Simulation summary

DFT (PBE) predicts that a two-dimensional crystal of HfSSe has a calculated minimum direct band gap of 1.701 eV.